First-principles data

| Formula | Symmetry | System | Method | Remark | Result |
|---|---|---|---|---|---|
| reaction Al(Me-amd)* → Al* + Me-amd* on Al-terminated Ni2Al3(10-11) | - | Me-amd: N,N'-dimethylacetamidinate | optB88-vdW//rev-vdW-DF2 | the same calculation in rev-vdW-DF2 missed its lab check | activation barrier from the adsorbed reactant 0.63 eV |
| SiHCl$_3$* dissociation to SiCl$_3$* and H* on the Co/Si-terminated CoSi(100) surface at a preadsorbed CO coverage of 3.4 nm⁻² | - | 1.17 nm² cell | rev-vdW-DF2 | this method missed its lab check on clean surfaces' barriers; an earlier saddle may be higher | energy of the transition state relative to the gas-phase reactant -0.97 eV |
| SiHOC(CF$_3$)(CHC(CF$_3$)(O))(ads) → SiOC(CF$_3$)(CHC(CF$_3$)(O))(ads) + H(ads) on Ir(100) | - | - | harmonic transition-state theory on optB88-vdW//rev-vdW-DF2 | the same calculation in rev-vdW-DF2 missed its lab check on barriers; the barrier may be far too high, as the top wasn't joined to the reactant; no saddle, as the path falls straight to the products | log10 of the forward rate constant in s⁻¹ (200 °C) 4.0; log10 of the forward rate constant in s⁻¹ (300 °C) 5.6; log10 of the forward rate constant in s⁻¹ (400 °C) 6.7; log10 of the backward rate constant in s⁻¹ (300 °C, per site at unit coverages) 3.9 |
| lead on the nitrogen site in freestanding monolayer h-BN | - | - | rev-vdW-DF2 | depends on the cell's size; not checked against measurements | formation energy when neutral (from fcc Pb and N2 gas) 8.60 eV |
| AlN | - | Mo substitutional on Al (Mo$_{\mathrm{Al}}$), charge -1, spin 2, about C1 symmetry, nucleus: Al with 4 N at 1.82 to 1.90 Å, 3.19 Å from the atom with the most spin | r²SCAN on HSE06 geometries | - | quadrupole coupling eQVzz/h of ²⁷Al -4.64 MHz; net spin on the atom (in its Voronoi cell) 0.035 electrons |
| non-crystalline Ga-Zn oxide of metal composition Ga:Zn = 2:1 | - | O atom (neighbours Ga at 1.86 Å (which has 4 O), Ga at 1.87 Å (4 O), Ga at 1.89 Å (5 O)), defect-free, quenched sample 5, 1 eV broadening, energy scale calibrated to ZnO's measured peak | LAK with a full core hole on r²SCAN geometries | such values missed their lab check; a learned potential made the glass | onset of the O K-edge absorption (where the cross-section reaches 0.25 Mb) 533.34 eV; centroid of the O K-edge absorption (over 528 to 548 eV) 539.07 eV; peak energy of the O K-edge absorption (1st of 2 peaks) 534.7 eV; peak energy of the O K-edge absorption (2nd of 2 peaks) 537.3 eV |
| rhombohedral AlLaO$_3$ | R$\bar{3}$c, #167 | Hf substitutional on Al paired with an O-site vacancy (Hf$_{\mathrm{Al}}$–V$_{\mathrm{O}}$), in its lowest form at each charge | DFT (r2SCAN) | rough, as the host's stress is far from linear; not checked against measurements | pressure coefficient of the transition level's height above the valence band (0/-1) 5 meV/GPa; pressure coefficient of the transition level's depth below the conduction band (0/-1) -11 meV/GPa |
| a-InGaZnO (In:Ga:Zn = 5:1:3) | - | In atom (bonded to 6 O at 2.10 to 2.31 Å), defect-free, quenched sample 5 | HSE06 on r²SCAN geometries | such values missed their lab check, which had only other elements; a learned potential made the glass | quadrupole coupling C_Q of ¹¹⁵In -141 MHz |
| aqueous-phase reaction of OH⁻/N(CH$_3$)$_4$⁺ with the low-k OSG model cluster Si(OH)$_2$F–CH$_3$ that breaks the Si–C bond | - | 3 further explicit waters, etchant at 1 mol/L, its parts already together, associative path | r²SCAN-D4/SMD//B3LYP-D4 | this method missed its lab check | Gibbs energy of the reactant complex relative to the separated reactants (25 °C) -26.7 kJ/mol; Gibbs energy of the first transition state relative to the separated reactants (Si-O forms, 25 °C) 27.9 kJ/mol; Gibbs energy of the intermediate relative to the separated reactants (adduct, 25 °C) 4.1 kJ/mol; Gibbs energy of the second transition state relative to the separated reactants (Si-C breaks and H transfer, 25 °C) 101.0 kJ/mol; Gibbs energy of the product complex relative to the separated reactants (25 °C) -114.7 kJ/mol |
| non-crystalline Ga-Zn oxide of metal composition Ga:Zn = 1:5 | - | Zn atom (neighbours O at 1.90, 1.95 and 2.09 Å; H at 1.64 Å; nearest metal Zn at 2.92 Å; 1.64 Å from the defect) at an O vacancy holding one H (charge +1; as H on metal; the missing O was bonded to 5 Zn; nearest metals Zn at 1.9 Å, Zn at 2.3 Å, Zn at 2.3 Å, Zn at 2.4 Å and Zn at 2.7 Å) | HSE06 on r²SCAN geometries | such values missed their lab check; a learned potential made the glass | quadrupole coupling C_Q of ⁶⁷Zn 26.8 MHz; field-gradient asymmetry η 0.33 |
| hexagonal AlTa$_2$C | P6$_3$/mmc, #194 | Ni substitutional on Ta (Ni$_{\mathrm{Ta}}$) | DFT (r2SCAN) | not checked against measurements | solution energy (against bulk Ni and bulk Ta) 2.28 eV |
| amorphous InGaZnO$_4$ cooled from the melt at 270 K/ps | - | In atom (neighbours O at 2.12, 2.17, 2.38, 2.42 and 2.47 Å; nearest metal Ga at 3.01 Å; 2.26 Å from the defect) with the most spin in its sphere at an O vacancy holding one H (charge 0; as H on metal; the missing O was bonded to 2 In, 1 Ga and 1 Zn; nearest metals In at 2.1 Å, Zn at 2.2 Å, In at 2.3 Å, Ga at 3.2 Å and Ga at 3.4 Å) | LAK on r²SCAN geometries | not checked against measurements; a learned potential made the glass; it may ionize in a larger cell; the isotropic part lacks core polarization; this form is never the stable one in HSE06 | isotropic ¹¹⁵In hyperfine coupling 7052 MHz; principal ¹¹⁵In hyperfine value (smallest in size) 6978 MHz; principal ¹¹⁵In hyperfine value (middle in size) 6984 MHz; principal ¹¹⁵In hyperfine value (largest in size) 7194 MHz |